Computed values

When Nb<sub>5</sub>Ga<sub>2</sub>Si [I4/mcm] is calculated with DFT (PBEsol), the shear modulus is 112 GPa and the Young's modulus is 280 GPa.
When Ti<sub>4</sub>RuOs<sub>3</sub> [P4/mmm] is calculated with r2SCAN meta-GGA, the shear modulus is 139 GPa and the Young's modulus is 353 GPa.
We ran r2SCAN meta-GGA on Si<sub>13</sub>C<sub>14</sub>P [R3] and found that its shear modulus is 189 GPa and its Young's modulus is 445 GPa.
When ditantalum boride [I4/m] is calculated with r2SCAN meta-GGA, the shear modulus is 186 GPa and the Young's modulus is 450 GPa.